Computed values

Compound & System & Theory & Remark & Result \\
\hline
amorphous Al2O3 with 7.2 OH per nm² & MoO2Br2 adsorbed on a full inhibitor layer of acetylacetone (enol) (bound by Hacac + OH* → C5H7O2* + H2O; 3.6 per nm²), less one molecule per cell,, 1.11 nm² cell & transition-state theory on HSE06-D3(BJ)//r2SCAN+rVV10 & not checked against measurements; one patch of a glass that a learned potential made; the slab has a lower form; with estimated vibrations & activation energy for molecular desorption from the Arrhenius equation at 400 °C 1.21 eV; log10 of the molecular desorption rate constant in s⁻¹ at 250 °C 6.3; log10 of the molecular desorption rate constant in s⁻¹ at 400 °C 8.9; log10 of the molecular desorption rate constant in s⁻¹ at 550 °C 10.5 \\
model SiOCH: methylated a-SiO$_{2}$, 2.8 Si-CH$_{3}$ nm⁻², 1.4 OH nm⁻² & butyl(dimethylamino)dimethylsilane adsorbed, supercell area of 1.45 nm² & transition-state theory on ωB97M-V//r2SCAN+rVV10 & not checked against measurements; one patch of a glass that a learned potential made; the slab may have a lower form & activation energy for molecular desorption from the Arrhenius equation at 250 °C 0.96 eV; log10 of the molecular desorption rate constant in s⁻¹ at 150 °C 7.7; log10 of the molecular desorption rate constant in s⁻¹ at 250 °C 9.9; log10 of the molecular desorption rate constant in s⁻¹ at 350 °C 11.4; log10 of the molecular desorption rate constant in s⁻¹ at 450 °C 12.4 \\
pristine Ru(0001) & bis(ethylcyclopentadienyl)ruthenium adsorbed on a full inhibitor layer of 1,2-ethanedithiol (bound by ethanedithiol → C2H5S2* + ½ H2; 3.2 per nm²), less one molecule per cell,, supercell area of 1.57 nm² & transition-state theory on optB88-vdW//r2SCAN+rVV10 & not checked against measurements; with estimated vibrations & activation energy for molecular desorption from the Arrhenius equation at 250 °C 1.30 eV; log10 of the molecular desorption rate constant in s⁻¹ at 150 °C 2.7; log10 of the molecular desorption rate constant in s⁻¹ at 250 °C 5.7; log10 of the molecular desorption rate constant in s⁻¹ at 350 °C 7.7 \\
bare TiN(100) & butanal adsorbed, 1.16 nm² cell & transition-state theory on rev-vdW-DF2//r2SCAN+rVV10 & not checked against measurements & activation energy for molecular desorption from the Arrhenius equation at 250 °C 1.13 eV; log10 of the molecular desorption rate constant in s⁻¹ at 150 °C 5.1; log10 of the molecular desorption rate constant in s⁻¹ at 250 °C 7.7; log10 of the molecular desorption rate constant in s⁻¹ at 350 °C 9.4; log10 of the molecular desorption rate constant in s⁻¹ at 450 °C 10.7 \\
amorphous Si3N4 with 4.3 NH2 and 4.3 NH per nm² & RuO4 adsorbed on a full inhibitor layer of butanal (bound by butanal → C4H8O*; 0.9 per nm²), 1.16 nm² cell & transition-state theory on r2SCAN+rVV10 & not checked against measurements; one patch of a glass that a learned potential made; the slab has a lower form; with estimated vibrations & activation energy for molecular desorption from the Arrhenius equation at 250 °C 0.68 eV; log10 of the pre-exponential factor for molecular desorption in s⁻¹ at 250 °C 15.4; log10 of the molecular desorption rate constant in s⁻¹ at 150 °C 7.2; log10 of the molecular desorption rate constant in s⁻¹ at 250 °C 8.8; log10 of the molecular desorption rate constant in s⁻¹ at 350 °C 9.9 \\
W native oxide, modeled as a-WO$_{3}$ with 4.1 OH/nm² & tricarbonyl(trimethylenemethane)ruthenium adsorbed on a full inhibitor layer of acetic acid (bound by AcOH + OH* → C2H3O2* + H2O; 3.4 per nm²), less one molecule per cell,, supercell area of 1.46 nm² & transition-state theory on optB88-vdW//r2SCAN+rVV10 & not checked against measurements; one patch of a glass that a learned potential made; with estimated vibrations & activation energy for molecular desorption from the Arrhenius equation at 250 °C 0.84 eV; log10 of the molecular desorption rate constant in s⁻¹ at 150 °C 7.6; log10 of the molecular desorption rate constant in s⁻¹ at 250 °C 9.5; log10 of the molecular desorption rate constant in s⁻¹ at 350 °C 10.8 \\
pristine Cu(111) & pivalic acid adsorbed, supercell area of 0.88 nm² & transition-state theory on optB88-vdW//r2SCAN+rVV10 & not checked against measurements & activation energy for molecular desorption from the Arrhenius equation at 250 °C 0.62 eV; log10 of the molecular desorption rate constant in s⁻¹ at 150 °C 9.5; log10 of the molecular desorption rate constant in s⁻¹ at 250 °C 10.9; log10 of the molecular desorption rate constant in s⁻¹ at 350 °C 11.8; log10 of the molecular desorption rate constant in s⁻¹ at 450 °C 12.5 \\
bare Mo(110) & pinacolborane adsorbed, 1.12 nm² cell & transition-state theory on rev-vdW-DF2//r2SCAN+rVV10 & this method missed its lab check on desorption & activation energy for molecular desorption from the Arrhenius equation at 250 °C 1.80 eV; log10 of the molecular desorption rate constant in s⁻¹ at 150 °C -3.9; log10 of the molecular desorption rate constant in s⁻¹ at 250 °C 0.2; log10 of the molecular desorption rate constant in s⁻¹ at 350 °C 3.0; log10 of the molecular desorption rate constant in s⁻¹ at 450 °C 4.9 \\
4H-SiC(0001), with one OH on each top Si atom & HfCl4 adsorbed, 0.98 nm² cell & transition-state theory on rev-vdW-DF2//r2SCAN+rVV10 & not checked against measurements; on the hexagonally stacked one of this polytype's two terraces & activation energy for molecular desorption from the Arrhenius equation at 250 °C 0.79 eV; log10 of the molecular desorption rate constant in s⁻¹ at 150 °C 8.7; log10 of the molecular desorption rate constant in s⁻¹ at 250 °C 10.5; log10 of the molecular desorption rate constant in s⁻¹ at 350 °C 11.7; log10 of the molecular desorption rate constant in s⁻¹ at 450 °C 12.5 \\
amorphous HfO2 with 6.7 OH per nm² & methoxo(methyl)bis(methylcyclopentadienyl)hafnium adsorbed on a full inhibitor layer of trimethoxy(propyl)silane (bound by Si(nPr)(OMe)3 + H* → SiC5H13O2* + CH4O; 2.5 per nm²), 1.19 nm² cell & transition-state theory on optB88-vdW//r2SCAN+rVV10 & not checked against measurements; one patch of a glass that a learned potential made; with estimated vibrations & activation energy for molecular desorption from the Arrhenius equation at 250 °C 0.98 eV; log10 of the molecular desorption rate constant in s⁻¹ at 150 °C 7.0; log10 of the molecular desorption rate constant in s⁻¹ at 250 °C 9.3; log10 of the molecular desorption rate constant in s⁻¹ at 350 °C 10.8 \\
hydroxylated m-ZrO$_{2}$($\bar{1}$11) surface (4.5 bridging OH/nm²) & MoO2Cl2 adsorbed on a full inhibitor layer of acetylacetone (enol) (bound by Hacac + OH* → C5H7O2* + H2O; 3.0 per nm²), less one molecule per cell,, supercell area of 1.33 nm² & transition-state theory on ωB97M-V//r2SCAN+rVV10 & not checked against measurements; the reference layer relaxed to a lower form; with estimated vibrations & activation energy for molecular desorption from the Arrhenius equation at 400 °C 1.47 eV; log10 of the molecular desorption rate constant in s⁻¹ at 250 °C 4.5; log10 of the molecular desorption rate constant in s⁻¹ at 400 °C 7.7; log10 of the molecular desorption rate constant in s⁻¹ at 550 °C 9.7 \\